Calculated properties

Crystal & Symmetry & System & lab value & Theory & Valence band maximum below the vacuum level [eV] \\
\hline
KLi2LuSb2 & P-3m1 & (11-20) surface, 6.9 Å film & - & HSEsol & 4.01 \\
LaTlSeTe (11-20) surface & R3m, no. 160 & 6.7-Å-thick slab & - & MVS & 4.41 \\
HgSe & Pmmn & (100) surface, 6.5 Å film & HgSe (F-43m): ionisation energy 5.8 eV (photoelectric threshold) & DFT (LDA) & 5.69 \\
Mg3Zn3S5Se (010) surface & Cm, no. 8 & 5.9-Å-thick slab & - & DFT (LDA) & 5.99 \\
Li2AcBS4 (100) surface & I-42m, no. 121 & 15.8-Å-thick slab & - & DFT (r2SCAN) & 6.21 \\
sodium hydrosulfide (11-20) surface & R3m, no. 160 & 11.1-Å-thick slab & - & r2SCAN+D4 & 5.65 \\
Rb2LiCrI6 & - & (10-10) film, about 14 Å thick (on the ordered crystal's own axes) & - & DFT (PBEsol) & 5.19 \\
orthorhombic-I zirconia (010) surface & Pbca, no. 61 & 15.1-Å-thick slab & - & DFT (r2SCAN) & 7.38 \\
InSeO3F (001) surface & P-1, no. 2 & 19.6-Å-thick slab & - & hybrid DFT (HSE06) & 7.95 \\
cuprous oxide (311) surface & Pn-3m, no. 224 & 5.1-Å-thick slab & Cu2O (Pn-3m): ionisation energy 5.4 eV & vdW-DF & 5.29 \\
Na5BrI4 (110) surface & I4/mmm, no. 139 & 12.7-Å-thick slab & - & optPBE-vdW & 6.19 \\
Mg2MnI6 (magnesium manganese iodide) & - & 2D slab & - & optPBE-vdW & 6.04 \\
Cs3ReO4 (cesium rhenium oxide) & I-42m, no. 121 & (100) face, 6.7-Å-thick slab & - & hybrid DFT (HSE06) & 3.36 \\
In4GaP4As (100) surface & I-4m2, no. 119 & 8.2-Å-thick slab & - & hybrid DFT (HSE06) & 5.50 \\
SnGe2 (tin germanide) & Imma, no. 74 & (001) face, H-terminated 12.0 Å slab & - & DFT (r2SCAN) & 4.35 \\
Mg2CdS2Se (100) surface & Cmc21, no. 36 & 6.2-Å-thick slab & - & r2SCAN+D4 & 6.32 \\